Computed values

formula  space group  case  observed  theory  remark  result
Ga5Co4Rh  P4/mmm  uniaxial strain ∥ [001]: +1%  -  BEEF-vdW  -  density of states within about 0.2 eV of the Fermi level 0.525 states/eV per atom; spin polarisation near the Fermi level 32.20 %; largest spin moment on one atom 0.291 μB
full-Heusler SnCo2Mn  -  -  ordered moment 3.6 μB (L2_1, for Mn)  DFT-PBEsol  -  density of states within about 0.2 eV of the Fermi level 0.327 states/eV per atom; mean Fermi velocity 5.355 10⁵ m/s; spin polarisation near the Fermi level 81.66 %; largest spin moment on one atom 3.130 μB; magnetocrystalline anisotropy (positive for an easy axis) 0.000 meV/atom; magnetocrystalline anisotropy per volume (positive for an easy axis) 0.000 MJ/m³
ZrNi2Si2  I4/mmm  +2% biaxial strain in the (100) plane  -  HSE12  -  density of states within about 0.2 eV of the Fermi level 0.331 states/eV per atom; energy relative to the unstrained cell 10.23 meV/atom; mean in-plane stress, positive in tension 5.811 GPa
W5Ta4Hf  P4/mmm  -  -  r2SCAN+rVV10  -  density of states within about 0.2 eV of the Fermi level 0.887 states/eV per atom
Mo2TiS2Se4  P-3m1  -  -  DFT (LDA)  -  density of states within about 0.2 eV of the Fermi level 0.377 states/eV per atom
PbNi2Y  P6_3/mmc  -  -  DFT (LDA)  -  density of states within about 0.2 eV of the Fermi level 0.635 states/eV per atom
W4TiTa  C2/m  -  -  DFT (r2SCAN)  -  density of states within about 0.2 eV of the Fermi level 0.666 states/eV per atom
SrMg2Hg2  I4/mmm  +2.4% biaxial strain in the (100) plane, other dimensions held  -  HISS  -  density of states within about 0.2 eV of the Fermi level 0.497 states/eV per atom; energy relative to the unstrained cell 8.839 meV/atom; mean in-plane stress, positive in tension 2.049 GPa
Ni2PtCo2Cu3  Fmmm  -  -  DFT (LDA)  -  density of states within about 0.2 eV of the Fermi level 1.517 states/eV per atom; spin polarisation near the Fermi level -72.10 %; largest spin moment on one atom 1.536 μB
Sn2SiGe2  R3m  +1.2% biaxial strain parallel to (0001)  -  DFT (r2SCAN)  -  density of states within about 0.2 eV of the Fermi level 0.061 states/eV per atom; energy relative to the unstrained cell 2.777 meV/atom; mean in-plane stress, positive in tension 1.478 GPa
Pb2TeSe6  P-31m  -  -  r2SCAN+D3(BJ)  -  density of states within about 0.2 eV of the Fermi level 0.539 states/eV per atom
CdLi2Ge  Fm-3m  -  -  DFT (LDA)  -  density of states within about 0.2 eV of the Fermi level 0.309 states/eV per atom; mean Fermi velocity 9.134 10⁵ m/s; shear modulus (Hill average) 28.52 GPa; Young's modulus (Hill average) 73.22 GPa; elastic constant C11 69.19 GPa; elastic constant C12 49.91 GPa
InTi4N2S  P-6m2  (11-20)-plane biaxial strain: +2.4%, cell clamped out of plane  -  HSEsol  -  density of states within about 0.2 eV of the Fermi level 0.398 states/eV per atom; energy relative to the unstrained cell 19.60 meV/atom; mean in-plane stress, positive in tension 9.524 GPa
WC-type ruthenium monoboride  -  under 6 GPa pressure  -  HSE12s  -  density of states within about 0.2 eV of the Fermi level 0.193 states/eV per atom; mean Fermi velocity 9.412 10⁵ m/s
Mn2GeIn  P4/mmm  -  -  DFT (r2SCAN)  -  density of states within about 0.2 eV of the Fermi level 0.654 states/eV per atom; mean Fermi velocity 3.527 10⁵ m/s; spin polarisation near the Fermi level -47.35 %; largest spin moment on one atom 2.816 μB
CoMnB2  Pmc2_1  under 4 GPa pressure  -  hybrid DFT (HSE06)  doubtful: the cell isn't fully relaxed  density of states within about 0.2 eV of the Fermi level 0.235 states/eV per atom; spin polarisation near the Fermi level -15.96 %; largest spin moment on one atom 3.352 μB
BaMoSe3  P63/mmc  -  -  hybrid DFT (HSE06)  doubtful  density of states within about 0.2 eV of the Fermi level 0.299 states/eV per atom
platinum monogermanide  P6_3/mmc  using the ZrGe cell parameters  -  DFT (r2SCAN)  -  density of states within about 0.2 eV of the Fermi level 0.493 states/eV per atom
Zn5Sm  P6/mmm  -  -  PBEsol+SOC  -  density of states within about 0.2 eV of the Fermi level 1.735 states/eV per atom; largest spin moment on one atom 5.387 μB; largest orbital moment on one atom, in size 1.981 μB
CuRhCa3  P2_1/m  -  -  DFT-PBEsol  -  density of states within about 0.2 eV of the Fermi level 0.388 states/eV per atom
Sr2PtHg  R3m  -  -  r2SCAN+SOC  -  density of states within about 0.2 eV of the Fermi level 0.568 states/eV per atom
Au2Sr  P6/mmm  -  -  WC  -  density of states within about 0.2 eV of the Fermi level 0.315 states/eV per atom; mean Fermi velocity 8.030 10⁵ m/s
Fe8V  I4/mmm  +1.5% biaxial strain parallel to (001)  -  DFT (r2SCAN)  doubtful  density of states within about 0.2 eV of the Fermi level 0.505 states/eV per atom; spin polarisation near the Fermi level -28.91 %; largest spin moment on one atom 2.505 μB
V3W5  Im-3m  -1.2% uniaxial strain along [111]  -  DFT (r2SCAN)  -  density of states within about 0.2 eV of the Fermi level 0.557 states/eV per atom; uniaxial stress, positive in tension -3.665 GPa